DFT results

Crystal & Space group & System & Method & Remark & Result \\
\hline
Ga$_2$O$_3$ in the amorphous state & - & O atom (bonded to 3 Ga; 3.78 Å from the defect) at interstitial H (charge +1; as a hydroxyl; nearest metals Ga at 2.4 Å, Ga at 2.5 Å, Ga at 3.0 Å, Ga at 3.3 Å and Ga at 3.4 Å) & LAK on r2SCAN geometries & such values missed their lab check; a learned potential made the glass & C_Q (e²qQ/h) of ¹⁷O 4.12 MHz \\
decomposition of adsorbed MoO(OH)Cl$_2$ to adsorbed MoOCl$_2$ and OH over the Mo/N-terminated (001) surface of β-Mo$_2$N & - & - & optB88-vdW//rev-vdW-DF2 & the same calculation in rev-vdW-DF2 missed its lab check & activation energy (E$_a$) relative to the adsorbed reactant state 1.15 eV \\
a-In–Ga–Zn–O with cation ratio In:Ga:Zn = 1:2:1 & - & Zn atom (neighbours O at 1.92, 2.04 and 2.05 Å; H at 1.61 Å; nearest metal Ga at 3.00 Å; 1.61 Å from the defect) at interstitial H (charge -1; as H on metal; nearest metals Zn at 1.6 Å, In at 2.2 Å, Ga at 2.2 Å, Ga at 3.3 Å and Zn at 3.6 Å) & r2SCAN ΔSCF & not checked against measurements; a learned potential made the glass; usually not the lowest form at this charge; includes a lasting rearrangement of the glass; without the cell's charged background, about 0.2 eV higher per unit of positive charge & E$_B$(Zn 2p) − ⟨E$_B$(Zn 2p, defect-free film)⟩ -0.07 eV \\
ScAl$_7$N$_8$ & Cm & cobalt dopant on an aluminum site, ordered-alloy cell, site 2a, N coordination number 4, mean interatomic distance to these N atoms 1.91 Å & HSE06 hybrid DFT & this method missed its lab check & highest stable charge state 1 e; lowest stable net charge -2 e \\
Q³ α-cristobalite SiO$_2$(101) surface (4.9 SiOH nm⁻²) & - & band of the Si-O stretch of OH bonded to Hf and Si (mixed with the motion of the slab's own bonds; one mode per cell) at the reacting site after the step O-H* + Hf(NEtMe)4 → O-Hf(NEtMe)3* + HNEtMe, cell covering 1.6 square nanometres & r2SCAN+rVV10 & not checked against measurements; the product may have lower forms & IR intensity per cell from the dynamic dipole normal to the surface 100 km/mol \\
CH3CO adsorbed on Al/Co-terminated CoAl(110) & - & - & optB88-vdW//rev-vdW-DF2 & the same calculation in rev-vdW-DF2 missed its lab check & formation energy E$_f$ with respect to gaseous CH$_4$, H$_2$O and H$_2$ 1.14 eV \\
gas-phase reaction VO(OiPr)3 + H2O → VO(OH)(OiPr)2 + iPrOH & - & - & PBE0-D3(BJ) & not checked against measurements & ΔH$_{rxn}$ at 298 K 19.0 kJ mol⁻¹; entropy change of the reaction at 298 K and 1 bar 48 J/(mol K) \\
NH$_2$/NH-terminated amorphous Si$_3$N$_4$ after structural rearrangement & - & recoil ejection of H from the surface, H recoil perpendicular to and away from the surface, outermost site, 1 H–N surface bond, cell area 1.16 nm², 0 K & r2SCAN molecular dynamics & not checked against measurements; a learned potential made the glass & residual outward E$_k$ of escaped H (est., E$_{recoil}$ = 5.724 eV) 0.18 eV; residual outward E$_k$ of escaped H (est., E$_{recoil}$ = 7.524 eV) 2.11 eV \\
NiPd2Te2 & Ibam & r2SCAN structure, axes c < a < b & r2SCAN with spin–orbit coupling & - & ballistic conductance per unit area across the (111) plane 0.397 ×10¹⁵ S/m² \\
AlN(10$\bar{1}$0) with one NH$_2$ on each surface Al atom and one H on each surface N atom & - & Cl atom (in AlClH2N; bonded to Al; accepting 2 H bonds from N) of the adsorbed product of the step N-AlMeCl* + NH3 → N-AlCl(NH2)* + CH4 (earlier: AlMe2Cl monomer binds at N-H and loses Me as CH4), surface coverage 1.08 nm⁻² & PBEsol ΔSCF on r2SCAN+rVV10 geometries & not checked against measurements; the product may have lower forms & core-level Cl 2p3/2 binding-energy shift (relative to Cl bonded to Al in gaseous AlMe2Cl) -2.03 eV \\
gaseous MoSCl3⁺ & - & cation of: trichlorosulfidomolybdenum & ωB97M-V//ωB97X-D3(BJ) & - & 2S+1 (ground state) 1 \\
α-GaN & - & phosphorus dopant on a nitrogen site, charge +1, spin 1/2, about C1 symmetry, nucleus: Ga with 4 N at 1.92 to 1.97 Å, 4.98 Å from the atom with the most spin & HSE06 hybrid DFT & - & ⁶⁹Ga quadrupole coupling constant 11.5 MHz; η$_Q$ 0.65; site spin magnetisation (Voronoi-cell integration) 0.004 electrons; s-orbital spin population in the atom's PAW sphere -0.001 electrons; site-projected net spin of p character (PAW sphere) 0.004 electrons; d-orbital spin population in the atom's PAW sphere 0.004 electrons \\
pair of neutral Fe and W atoms in vacuum & - & lowest electronic state found, head-on collision, vs. center-of-mass energy & scalar-relativistic Hartree-Fock & not checked against measurements & distance of closest approach at 300 eV 0.844 angstrom; distance of closest approach at 1000 eV 0.639 angstrom; distance of closest approach at 3000 eV 0.4629 angstrom \\
LiIrAl$_2$ & Fm$\bar{3}$m & r2SCAN-optimized geometry & LAK & - & average Fermi velocity 9.11 ×10⁵ m/s \\
β-ZrF$_4$(100) with one added ZrF$_4$ unit & - & reaction ZrCl2* + 2 F* → ZrF2Cl2(g) at the added Zr atom (originally bonded to 6 F), simulation cell with a 1.54 nm² cross-section parallel to the surface & r2SCAN+rVV10 & not checked against measurements & etch product desorption energy 1.87 eV \\
bare W(110) & - & reaction MoCl5 → MoCl4* + Cl* at a full inhibitor layer of trimethoxy(phenyl)silane (bound by SiPh(OMe)3 → SiC9H13O3* + ½ H2; 1.3 per nm²), less one molecule per cell,, 1.48 nm² cell, gas at 10 Pa & transition-state theory on r2SCAN+rVV10 & not checked against measurements; an unconfirmed saddle; with estimated vibrations & Arrhenius activation energy E$_a$ with the adsorbed state as initial state, T = 400 °C 0.20 eV; log10 of the pre-exponential factor for the reaction from the adsorbed state in s⁻¹ at 400 °C 13.2; base-10 logarithm of the unimolecular rate constant from the adsorbed state in s⁻¹ at 400 °C 11.7; log₁₀ of the forward reaction rate per surface site (s⁻¹) at 400 °C, back reaction ignored 4.1 \\
4-layer stack of InSe in AbbA BccB AbbA BaaB stacking & - & bottom-up stacking notation, uppercase anions & r2SCAN+rVV10 & not checked against measurements & atom-averaged electrostatic potential of layer 2 minus that of layer 1 (counting from the bottom) 11.5 mV; areal density of electrons transferred upward from layer 1 to layer 2 0.22 ×10¹² cm⁻²; atom-averaged electrostatic potential of layer 3 minus that of layer 2 (counting from the bottom) 2.0 mV; areal density of electrons transferred upward from layer 2 to layer 3 -0.33 ×10¹² cm⁻²; atom-averaged electrostatic potential of layer 4 minus that of layer 3 (counting from the bottom) -14.5 mV; areal density of electrons transferred upward from layer 3 to layer 4 0.13 ×10¹² cm⁻² \\
zinc-blende SiGe & F-43m & Ta on Si's site, an ordered alloy, charge +1, atom: Si with 4 Ge at 2.42 to 3.11 Å and 1 Ta at 2.48 Å, 2.5 Å from the defect & PBEsol ΔSCF on r2SCAN geometries & such values missed their lab check; one k-point can split like atoms by about 0.3 eV; the frozen core may make Si's shifts 10 to 20% too large; less sure, as charge may have moved towards the hole & Si 2p core-electron binding energy shift (ΔCEBE) relative to the pristine lattice 0.18 eV \\
nitrogen-decorated oxygen vacancy close to the a-Al$_2$O$_3$/bixbyite-In$_2$O$_3$(001) interface & - & 0.0 Å inside the bixbyite In$_2$O$_3$ layer, measured from interface 1 & HSE06 hybrid DFT & one site in one model; shallow levels aren't counted; includes a wider rearrangement of the stack & energetically favored charge state for a Fermi energy at the top of the bixbyite In$_2$O$_3$ valence band 3 e; ground-state defect charge q for ε$_F$ at the conduction-band minimum of In$_2$O$_3$ (bixbyite) -1 e \\
the gas-phase ligand exchange NbF5 + Al(CH3)3 → Nb(CH3)F4 + Al(CH3)2F & - & - & transition-state theory with Eckart tunneling on PBE0-D3(BJ)//ωB97X-D3(BJ) & not checked against measurements; in ωB97M-V at 300 °C it's limited by collisions, so only an upper bound; overstated, as the saddle lies below the reactants & log10 rate constant (cm3 molecule-1 s-1, 100 °C, high-P limit) -9.5; log10 rate constant (cm3 molecule-1 s-1, 200 °C, high-P limit) -9.5; log10 rate constant (cm3 molecule-1 s-1, 300 °C, high-P limit) -9.5; log10 rate constant (cm3 molecule-1 s-1, 400 °C, high-P limit) -9.7 \\
surface reaction Ru(C$_2$H$_5$)* + H* = Ru* + C$_2$H$_6$* on the (10$\bar{1}$5) facet of Ru & - & - & r2SCAN+rVV10//rev-vdW-DF2 & this method puts whole depositions too far uphill & reaction energy for separately adsorbed reactants and products 0.62 eV \\
HBr-mediated Ge–O bond scission in the GeO$_2$ model cluster Ge(OH)$_3$-OGe(OH)$_3$ in water & - & explicit solvation by 3 extra waters, 1 molar etchant in preassociated form, associative channel & ωB97M-V/SMD//B3LYP-D4 & this method missed its lab check; in ωB97M-V/SMD it lies below a neighboring minimum, so is no barrier from that side & relative free energy of the second transition structure (H transfer) at 25 °C, with the sum of the isolated reactants set to zero 20.7 kJ mol⁻¹ \\
polar o-phase (Pca21) ZrO$_2$ (010) film with 6 layers of metal ions and vacuum on both sides & - & bare 1×2 slab, polar axis along c & r2SCAN+rVV10 & not checked against measurements & effective coordination number (ECoN) of cation layer 1 from the higher-vacuum-level surface 5.0; effective coordination number (ECoN) of cation layer 2 from the higher-vacuum-level surface 6.6; effective coordination number (ECoN) of cation layer 3 from the higher-vacuum-level surface 6.7; effective coordination number (ECoN) of cation layer 4 from the higher-vacuum-level surface 6.6; effective coordination number (ECoN) of cation layer 5 from the higher-vacuum-level surface 6.8; effective coordination number (ECoN) of cation layer 6 from the higher-vacuum-level surface 5.3 \\
GaAs & F$\bar{4}$3m & substitutional B on the Ga sublattice at an anti-phase boundary on (110), slid along the fault plane from the ideal geometry, net charge 0, vs. the equivalent bulk site & r2SCAN (VASP) & not checked against measurements; the reference site may not be converged & site energy ΔE with a coordination shell of 1 Ga and 3 As, 0.9 Å from the central plane of the planar defect -0.260 eV; relative energy of the site adjacent to 4 arsenic atoms at a distance of 3.0 Å from the middle of the fault 0.080 eV; relative energy of the site adjacent to 4 arsenic atoms at a distance of 5.0 Å from the middle of the fault -0.043 eV; relative energy of the site adjacent to 4 arsenic atoms at a distance of 7.0 Å from the middle of the fault 0.056 eV \\
Hf$_3$Cu$_4$Si$_4$ & Immm & r2SCAN-relaxed structure, a < b < c & DFT (PBEsol) & - & resistivity–mean free path product for transport along a, constant-λ approximation 22.5 ×10⁻¹⁶ Ω m²; b-axis ρ₀λ figure of merit in the constant-mean-free-path approximation 13.1 ×10⁻¹⁶ Ω m²; c-axis ρ₀λ figure of merit in the constant-mean-free-path approximation 19.4 ×10⁻¹⁶ Ω m²; ρλ product (constant mean free path, from the direction-averaged conductivity) 17.4 ×10⁻¹⁶ Ω m² \\
sapphire (Al$_2$O$_3$) & - & phosphorus dopant on an aluminum site, global-minimum configuration found for each charge state & HSE06 hybrid DFT & not checked against measurements & defect level E(+2/0) − E$_v$, hydrostatic strain with ΔV/V₀ = -1.5% 4.904 eV; defect level E(+2/0) − E$_v$, hydrostatic strain with ΔV/V₀ = +1.5% 4.681 eV; Fermi level above E$_V$ at which the stable charge state changes between +2 and 0, with -2% biaxial strain in the (001) plane 4.861 eV; Fermi level above E$_V$ at which the stable charge state changes between +2 and 0, with +2% biaxial strain in the (001) plane 4.493 eV; (+2/0) charge transition level above the VBM at -1% strain under uniaxial stress along [100] 4.803 eV; (+2/0) charge transition level above the VBM at +1% strain under uniaxial stress along [100] 4.739 eV \\
wurtzite GaN with O on 6.25% of the anion sites and compensating vacancies on 2.08% of the cation sites & - & stress-free, Ga47N45O3 cell, uniform polarization reversal through the layered hexagonal structure & r2SCAN meta-GGA & not checked against measurements & ΔE$_{sw}$ (switching barrier) 456.7 meV per formula unit; energy offset of the reversed-polarization state from the starting state, without dopant migration 0.0 meV per formula unit \\
gaseous MoF5(NMe2) & - & - & PBE0-D3(BJ) & - & dipole moment μ 6.03 D; HOMO energy, E$_{HOMO}$ -8.41 eV; calculated ε$_{LUMO}$ − ε$_{HOMO}$ 3.82 eV; ZPE 245.8 kJ mol⁻¹; entropy at 298 K and standard pressure 448 J/(mol K); harmonic frequency of the strongest IR band 703 cm^-1 \\
ZrO$_2$ (polar orthorhombic Pca2₁) doped with Sr on 3.12% of the cation sublattice and charge-balanced by vacancies on 1.56% of O sites & - & ε$_{xx}$ = ε$_{yy}$ = -3% referred to the polar phase's (111) plane, this phase's own lowest-energy orientation, one SQS realization, Zr$_{31}$SrO$_{63}$ & DFT-LDA & not checked against measurements & shortest edge length of the pseudo-cubic unit cell 4.981 angstrom; second-longest pseudocubic lattice parameter 4.994 angstrom; longest pseudocubic lattice constant 5.159 angstrom \\
InGaZnO$_4$ & P2/m & oxygen self-interstitial, Ga and Zn ordered in rows, charge -1, spin 1/2, about Cs symmetry, nucleus: O with 1 Ga at 1.82 Å, 1 O at 2.08 Å, 2 Zn at 2.15 to 2.17 Å and 1 In at 2.31 Å, 2.08 Å from the atom with the most spin & r2SCAN on HSE06 geometries & this charge is never the stable one; the state is in doubt; in a test radical the isotropic part was over 25% off the all-electron value & ¹⁷O isotropic hyperfine coupling constant -114 MHz; ¹⁷O anisotropic hfi parameter (A∥ − a)/2 -74.0 MHz \\
a-HfO$_2$ (6.7 OH/nm²) & - & reaction O-H* + Ru(tmm)(CO)3 → O-Ru(CO)3(tmm·H)* (Ru(tmm)(CO)3 = tricarbonyl(trimethylenemethane)ruthenium) at a full inhibitor layer of 3-hexyne (bound by hexyne + H* → C6H11*; 2.5 per nm²), less one molecule per cell,, 10 Pa gas pressure, 1.19 nm² cell & transition-state theory on r2SCAN+rVV10 & not checked against measurements; from a constrained structure, not a true saddle; one patch of a glass that a learned potential made; the product can fall back, so it assumes a further step that takes 1 s; the true top may be higher; with estimated vibrations & log10 of the site-normalized net reaction rate in s⁻¹ at 150 °C, with competing channels neglected -12.9; log10 of the site-normalized net reaction rate in s⁻¹ at 250 °C, with competing channels neglected -13.2; log10 of the site-normalized net reaction rate in s⁻¹ at 350 °C, with competing channels neglected -13.4 \\
NiSi$_2$ & Fm$\bar{3}$m & nickel self-interstitial & RPBE + transition-state theory with r2SCAN vibrations & the same calculation in r2SCAN missed its lab check on diffusion in compounds; an unusually small prefactor, for which the harmonic approximation is untested & log₁₀ of the defect's own diffusivity (cm²/s, not multiplied by defect concentration) at 300 °C -14.9 \\